## amorphous 3:2:1 indium-gallium-zinc oxide, O atom (bonded to 1 In and 2 Ga; 3.71 Å from the defect) at interstitial H (charge -1; as H on metal; nearest metals Zn at 1.7 Å, In at 1.8 Å, In at 2.6 Å, In at 3.3 Å and Ga at 3.7 Å)
DFT (r2SCAN) results
remark: such values missed their lab check; a learned potential made the glass; usually not the lowest form at this charge
¹⁷O quadrupole coupling C_Q (eQV_zz/h): 4.58 MHz
EFG asymmetry parameter η: 0.31

## bare Rh(111), ordered monolayer of the alkyne C14H26 (R-C≡CH → RCC* + ½ H2, R = dodecyl), 5.36 molecules per nm², 1 per cell
optB88-vdW on rev-vdW-DF2 geometries results
remark: not checked against measurements; noisy by about 0.05 eV
bare-substrate work function: 5.47 eV

## reaction of H3PO4 with Zr(OH)3–OZr(OH)3 (model compound for ZrO2) that cleaves the Zr–O linkage in aqueous solution, microsolvated by 2 extra waters, 1 mol/L etchant, metal binds the entering ligand first
ωB97M-V/C-PCM//B3LYP-D4 results
remark: this method missed its lab check; includes the metal's uptake of water; the metal may hold too few waters; forms with a further bridge, which can be much lower, were left out
Gibbs energy change ΔG for forming the prereaction complex from the separated reactants at 25 °C: -76.1 kJ mol⁻¹
Gibbs energy of activation Δ‡G for TS1 measured from the isolated reactants (formation of the Zr-O bond, 25 °C): -96.9 kJ mol⁻¹
relative Gibbs energy of intermediate 1 (bond intact, new group other than H2O on the metal center, 25 °C, separated reactants = 0): -133.5 kJ mol⁻¹
TS2 free energy referenced to the free reactants (H-transfer step, T = 25 °C): -114.1 kJ mol⁻¹
ΔG of the second intermediate vs. separated reactants (bond intact, new ligand other than H2O on the metal, 25 °C): -126.7 kJ mol⁻¹
free-energy change at 25 °C on going from the isolated reactants to the third transition state (formation of the Zr-O bond): -143.7 kJ mol⁻¹

## SiH2(NEt2)2 adsorbed on Ge(100)-(2×1), with one Cl on each dimer atom, molecular adsorption, coverage 0.39 nm⁻²
RPBE-D3//r2SCAN+rVV10 results
remark: not checked against measurements
adsorption energy, defined as E(adsorbate/surface) − E(surface) − E(free adsorbate): -0.47 eV

## monoclinic HfO2, space group P21/c, doped with neodymium (6.25% of cation sites) and containing 1.56% compensating oxygen vacancies, polar-phase (001) in-plane lattice, ε∥ = 0%, this phase in its lowest-energy epitaxial orientation, single quasirandom Hf30Nd2O63 supercell
DFT (r2SCAN) results
remark: not checked against measurements
smallest pseudocubic lattice constant: 5.054 Å
second-longest pseudocubic lattice parameter: 5.275 Å
long-axis lattice parameter of the pseudocubic cell: 5.297 Å

## reaction 3 Mo(C6H6)2(g) + SiHCl3(g) + H2(g) → Mo3Si(s) + 6 C6H6(g) + 3 HCl(g)
optB88-vdW//rev-vdW-DF2 results
remark: this method missed its lab check, putting depositions too far uphill
electronic contribution to the reaction energy: -3.42 eV
ΔG_rxn (200 °C, each gas at 1 bar): -6.37 eV
ΔG_rxn (300 °C, each gas at 1 bar): -6.98 eV
ΔG_rxn (400 °C, each gas at 1 bar): -7.59 eV

## α-cristobalite SiO2(101) at a hydroxyl coverage of 4.9 nm⁻² (one OH per silanol Si), reaction O-Si(NMe2)3* + H2O → O-Si(NMe2)2(OH)* + HNMe2 (co-reactant's ligand exchange; following O-H* + Si(NMe2)4 → O-Si(NMe2)3* + HNMe2; the grafted Si is bonded to one O of the surface), slab area 1.63 nm² per cell
HSE06-D3(BJ)//r2SCAN+rVV10 with a ωB97M-V cluster correction results
remark: not checked against measurements
E(pre-reaction complex) − E(surface) − E(gas-phase reactant): -0.67 eV
ΔE_rxn (separated reactants → separated products): -0.41 eV
reaction energy ΔE from non-interacting reactants to adsorbed products, desorption not included: -0.82 eV
volatile by-product desorption energy: 0.41 eV

## one titanium atom on an unsupported, defect-free monolayer of 1H-MoSe2
HSE06+rVV10 on r2SCAN+rVV10 geometries results
remark: not checked against measurements; the saddle is unconfirmed; a trap on the path costs more to leave; the highest hop lies on one face, not in the crossing; assumes that the spin changes freely
permeation barrier across the sheet, referenced to the landing site: 0.71 eV